Simulation summary

Hf2CSe MAX phase / DFT-r2SCAN / N(E) within ~0.4 eV of EF 0.204 states/eV per atom
RbSnCl3 [R-3], neutral Sn-on-Cl antisite, 30-atom cell / r²SCAN+D3(BJ)-ATM / computed widest DOS gap near the Fermi level EF 1.645 eV / computed energy gap between occupied and unoccupied states 0.731 eV
Mg3Sc4Cu [P4/mmm], (110) face, 9.2 Å thick layer / DFT-PBEsol / surface energy 1.21 J m-2
RbBeF3 [P212121], neutral hydrogen interstitial defect, 40 atoms per supercell / r²SCAN+rVV10 / total spin moment per cell 1 Bohr magnetons / largest local magnetic moment (spin contribution) 0.775 Bohr magnetons
sodium oxide (Na2O) [P-3m1] / DFT-HSE06 / computed bandgap energy 1.63 eV
W [Im-3m], Pt substituting for W, 1 in 32 / r²SCAN+SOC / N(E) within ~0.4 eV of EF 0.466 states/eV per atom
Pd7AlGe2 [I4/mmm], (100) surface, 4.0 Å film / DFT-PBEsol / N(E) within ~0.2 eV of EF 0.525 states/eV per atom
IrNi2Sb6 [P-31m], substitutional platinum on the nickel site, 1/6 substitution / DFT-HSE06 / N(E) within ~0.4 eV of EF 0.245 states/eV per atom